Simulation summary

Calculations on *SiCl2N(C(CH3)(NCH3))(CH3) → *SiClN(C(CH3)(NCH3))(CH3) + *Cl on CoSi2(110) (Co/Si-term.) with RPBE//rev-vdW-DF2 yield an intrinsic activation energy of the surface step, from the adsorbed reactant of 0.16 eV.
With RPBE//rev-vdW-DF2, we obtain for the reaction H2* → 2 H* on Si-terminated PtSi(011) (axes b < a < c) precovered with 12.7 Pt per nm² (supercell area of 1.58 nm²) (remark: the surface itself rearranges; the layer rearranges into a lower form than its reference; it may split as it lands; the layer has a lower arrangement that the search missed; counts from the reactant's rearranged layer; the layer is metastable) an intrinsic activation energy of the surface step, from the adsorbed reactant of 0.03 eV.
With rev-vdW-DF2, we obtain for CH3OH* → CH2OH* + H* on acac-precovered Ru(10-15) (1.8 acac/nm²) (1.69 nm² cell, acac: acetylacetonate) (remark: this method missed its lab check on clean surfaces' barriers) an intrinsic activation energy of the surface step, from the adsorbed reactant of 0.85 eV and a reverse activation barrier from the separately adsorbed products of 0.99 eV.
Calculations on the reaction Rh(acac)(CO)2* → Rh(CO)2* + acac* on Rh(211) precovered with 1.7 acac per nm² (1.78 nm² cell, acac: acetylacetonate) with r2SCAN+rVV10//rev-vdW-DF2 (remark: the same calculation in rev-vdW-DF2 missed its lab check on clean surfaces' barriers; the slab's lower magnetic state isn't used) yield an intrinsic activation energy of the surface step, from the adsorbed reactant of 0.39 eV.
Calculations on the reaction MoCp(CO)2(NO)* → MoCp(CO)2* + NO* on Mo(321) precovered with 10.8 H per nm² (supercell area of 1.67 nm²) with optB88-vdW//rev-vdW-DF2 (remark: the same calculation in rev-vdW-DF2 missed its lab check on clean surfaces' barriers; an adsorbed state may be short-lived; a lower path, on which other bonds change too, may exist) yield an intrinsic activation energy of the surface step, from the adsorbed reactant of 0.89 eV.
Calculations on SiH3N(CH3)2(ads) → SiH2N(CH3)2(ads) + H(ads) on Mo3Si(110) (Si termination, Si precoverage 8.9 nm⁻²) (supercell area of 1.35 nm²) with RPBE//rev-vdW-DF2 (remark: the reactant is unbound in this method, so this means little) yield an intrinsic activation energy of the surface step, from the adsorbed reactant of 0.34 eV.
Calculations on the reaction acac* → CH3C(O)CHC(CH2)O* + H* on Al/Ru-terminated RuAl(110) (acac: acetylacetonate) with RPBE//rev-vdW-DF2 yield an intrinsic activation energy of the surface step, from the adsorbed reactant of 0.64 eV.
With optB88-vdW//rev-vdW-DF2, we obtain for the reaction SiCl4* → SiCl3* + Cl* on Ni/Si-terminated NiSi(111) precovered with 1.9 dmap per nm² (1.54 nm² cell, dmap: 1-dimethylamino-2-propoxide) (remark: the same calculation in rev-vdW-DF2 missed its lab check on clean surfaces' barriers; the layer has a lower arrangement that the search missed; DFT didn't follow the whole path) an intrinsic activation energy of the surface step, from the adsorbed reactant of 0.38 eV and a transition-state energy relative to the gas-phase reactant of -0.26 eV.
With RPBE//rev-vdW-DF2, we obtain for the surface reaction SiCl4(ads) → SiCl3(ads) + Cl(ads) on Co/Si-terminated CoSi(100) initially covered with CO at 3.4 per nm² (supercell area of 1.17 nm²) (remark: DFT didn't follow the whole path; the reactant is unbound in this method, so this means little) an intrinsic activation energy of the surface step, from the adsorbed reactant of 0.70 eV.
Calculations on SiHCl3(ads) → SiCl3(ads) + H(ads) on tetragonal WSi2(112) (Si termination, Si precoverage 14.5 nm⁻²) (supercell area of 1.24 nm²) with r2SCAN+rVV10//rev-vdW-DF2 (remark: the same calculation in rev-vdW-DF2 missed its lab check on clean surfaces' barriers; an adsorbed state may be short-lived; the search may have missed a lower arrangement of the layer) yield an intrinsic activation energy of the surface step, from the adsorbed reactant of 0.46 eV.
With optB88-vdW//rev-vdW-DF2, we obtain for the reaction CH3N(CH3)CH2CH2N* → CH3N(CH2)CH2CH2N* + H* on Al-terminated Ni2Al3(10-11) (remark: the same calculation in rev-vdW-DF2 missed its lab check) an intrinsic activation energy of the surface step, from the adsorbed reactant of 1.45 eV.
With rev-vdW-DF2, we obtain for the decomposition of surface-bound CHCHCO to surface-bound CHCHC and oxygen adatom on Ir(100) (remark: this method missed its lab check) an intrinsic activation energy of the surface step, from the adsorbed reactant of 0.88 eV.
Calculations on the surface step AlH(N(CH3)2)* → H* + Al(N(CH3)2)* on Al-terminated NiAl (100) with r2SCAN+rVV10//rev-vdW-DF2 (remark: the same calculation in rev-vdW-DF2 missed its lab check) yield an intrinsic activation energy of the surface step, from the adsorbed reactant of 0.42 eV.
With RPBE//rev-vdW-DF2, we obtain for the dissociation of adsorbed SiBrCH3 to adsorbed CH3 and SiBr on Si-terminated HfSi(210) (lattice constants b < c < a) an intrinsic activation energy of the surface step, from the adsorbed reactant of 1.33 eV.
With rev-vdW-DF2, we obtain for the reaction Al(CH3)2Cl* → Al(CH3)Cl* + CH3* on Al-terminated γ-TiAl(110) precovered with 6.6 I per nm² (supercell area of 1.37 nm²) (remark: this method missed its lab check on clean surfaces' barriers; the surface itself rearranges; the layer rearranges into a higher form than its reference, and a lower one may exist; an adsorbed state may be short-lived; the saddle has no imaginary mode on a rigid slab; may include a further rebuilding of the surface) an intrinsic activation energy of the surface step, from the adsorbed reactant of 1.98 eV.
Calculations on the transfer of one chlorine atom from Al(CH3)2Cl* to the surface, leaving Al(CH3)2*, on Br-modified Al3Sc(111) (Al/Sc-terminated, 7.7 preadsorbed Br/nm²) (supercell area of 1.16 nm²) with rev-vdW-DF2 (remark: this method missed its lab check on clean surfaces' barriers; the saddle has no imaginary mode on a rigid slab; the saddle is mainly another motion than the bond's breaking) yield an intrinsic activation energy of the surface step, from the adsorbed reactant of 1.02 eV.
With r2SCAN+rVV10//rev-vdW-DF2, we obtain for the reaction Si2H6* → SiH3SiH2* + H* on Si-terminated C54-TiSi2(111) precovered with 3.9 (Cp) per nm² (supercell area of 1.82 nm²) (remark: the same calculation in rev-vdW-DF2 missed its lab check on clean surfaces' barriers; the layer has a lower arrangement that the search missed; the saddle has no imaginary mode on a rigid slab; getting through the layer probably has a higher barrier) an intrinsic activation energy of the surface step, from the adsorbed reactant of 0.75 eV and a transition-state energy relative to the gas-phase reactant of 0.39 eV.
With rev-vdW-DF2, we obtain for the reaction Al(iPr-amd)(CH3)* → Al(CH3)* + iPr-amd* on Al/Cu-terminated θ-CuAl2(101) (iPr-amd: N,N'-diisopropylacetamidinate) (remark: this method missed its lab check; the surface itself rearranges) an intrinsic activation energy of the surface step, from the adsorbed reactant of 1.28 eV.
With optB88-vdW//rev-vdW-DF2, we obtain for the decomposition of surface-bound CH2C(O)CHC(O)O to surface-bound CHC(O)CHC(O)O and hydrogen adatom on Pt(111) (remark: the same calculation in rev-vdW-DF2 missed its lab check) an intrinsic activation energy of the surface step, from the adsorbed reactant of 1.10 eV.
With r2SCAN+rVV10//rev-vdW-DF2, we obtain for Zr(C2H4)Cl3* → ZrCl3* + C2H4* on D0₂₃ ZrAl3(110) (Al-terminated) (remark: the same calculation in rev-vdW-DF2 missed its lab check) an intrinsic activation energy of the surface step, from the adsorbed reactant of 1.24 eV.
With RPBE//rev-vdW-DF2, we obtain for the reaction Si2H6* → SiH3SiH2* + H* on Si-terminated tetragonal MoSi2(112) precovered with 1.8 C6H6 per nm² (1.65 nm² cell) (remark: DFT didn't follow the whole path; the reactant is unbound in this method, so this means little) an intrinsic activation energy of the surface step, from the adsorbed reactant of 0.53 eV.
Calculations on the bond-breaking step that turns adsorbed TiCl4 into adsorbed TiCl3 plus chlorine adatom on Si/Ti-terminated Ti5Si3(0001) with optB88-vdW//rev-vdW-DF2 (remark: the same calculation in rev-vdW-DF2 missed its lab check; the program warned about an electronic state; it probably has a faster way to split) yield an intrinsic activation energy of the surface step, from the adsorbed reactant of 0.10 eV and a transition-state energy relative to the gas-phase reactant of -2.67 eV.
With r2SCAN+rVV10//rev-vdW-DF2, we obtain for the reaction cod* → cyclo[CH2CH2CHCHCH2CHCHCH]* + H* on Al/Cu-terminated η2-CuAl(001) (axes b < c < a) (cod: 1,5-cyclooctadiene) (remark: the same calculation in rev-vdW-DF2 missed its lab check) an intrinsic activation energy of the surface step, from the adsorbed reactant of 0.96 eV and a transition-state energy relative to the gas-phase reactant of -0.39 eV.